Simulation summary

At the r2SCAN+rVV10 level, Im-3m Nb(110) on P-4m2 InGaAs2(112) [zincblende (110)] (remark: this method failed a lab check: work of separation) shows an ideal work of separation of 2.63 J/m².

According to r2SCAN+rVV10, tetragonal NbP (101) covered by cubic YPd3 (110) has an ideal work of separation of 3.22 J/m², a shortest nearest-neighbor distance across the interface of 2.20 Å and a V_CPD of -0.0191 eV.

According to DFT-r2SCAN, triclinic zinc molybdenum oxide has a density of 4.34 g/cc, an E_hull (compound itself excluded from the hull) of -24 meV atom⁻¹ and a cohesive energy E_c of 5.06 eV per atom. Measurements on it find a density of 4.34 g/cm³.

According to r2SCAN with HSE06 band edges, CoSi on InAlAs2(001) (remark: this method failed a lab check: a barrier's change between two contacts on one III–V crystal; this method failed a lab check: a barrier's change between two nitrides or other such compounds on Si or Ge) has an electron injection barrier of 0.683 eV and a hole injection barrier of 0.677 eV.

According to r2SCAN+rVV10, WSi2N4 monolayer supported on VSe2 has an unrelaxed W_sep of 0.307 J/m², a vertical separation d_z at the interface of 3.40 Å, a work function Φ of the contact of 5.23 eV and a change in E_vac after adding the 2D layer of -0.204 eV.

At the r2SCAN+rVV10 level, tetragonal AgInSe2 (103) covered by rhombohedral MoS2 (0001) shows an ideal work of separation of 0.235 J/m², a shortest nearest-neighbor distance across the interface of 3.16 Å and a dipole-induced potential shift at the interface of -0.0253 eV.

According to DFT-r2SCAN, a PdGe/Ge (111) Schottky contact has an interfacial energy of 0.933 J/m².

According to r2SCAN+rVV10, ZrS2 monolayer supported on Pt3Sn (111) has an unrelaxed W_sep of 1.05 J/m², a vertical separation d_z at the interface of 2.42 Å, a work function Φ of the contact of 5.21 eV and a change in E_vac after adding the 2D layer of 0.0678 eV.

According to r2SCAN+rVV10 with HSE06 band edges, a film of cubic CeO2 (110) on tetragonal CuBSe2 (101) has a valence band discontinuity ΔE_v (positive if higher in CeO2) of -2.46 eV and a conduction band discontinuity ΔE_c (positive if higher in CeO2) of -1.33 eV.

At the r2SCAN+rVV10 with HSE06 band edges level, face-centered cubic Pd (110) on a tetragonal InGaP2 (112) [zincblende (110)] substrate, fit 4 (remark: this method failed a lab check: a barrier's change between two metals on one substrate) shows an electron injection barrier of 0.917 eV and a hole injection barrier of 0.863 eV.

At the r2SCAN+rVV10 level, I41/amd TiO2(112) on Pm-3m TlBr(100) shows an ideal work of separation of 0.265 J/m², a shortest nearest-neighbor distance across the interface of 2.85 Å and a dipole-induced potential shift at the interface of 0.562 eV.

At the r2SCAN+rVV10 level, C11b TaNi2 (001) covered by orthorhombic IrGe (101) shows an ideal work of separation of 4.02 J/m², a shortest nearest-neighbor distance across the interface of 2.25 Å and a V_CPD of -0.140 eV.

At the r2SCAN+rVV10 level, Fm-3m TiC(100) on P4/nmm LaCuOS(001) shows a shortest nearest-neighbor distance across the interface of 1.92 Å.

At the r2SCAN+rVV10 level, W (110) in contact with HfO2 (−111) (baddeleyite structure) shows a film–substrate separation of 1.56 Å.

At the DFT-r2SCAN level, the (10-12) surface plane of Lu5Ge3 (P6_3/mcm) shows a specific surface energy of 1.31 J/m².

According to r2SCAN+rVV10 with HSE06 band edges, Im-3m Nb(110) on P-4m2 CdZnTe2(100) [zincblende (110)] (remark: this method failed a lab check: a barrier's change between two metals on one substrate) has an electron injection barrier of 0.102 eV and a hole injection barrier of 1.43 eV.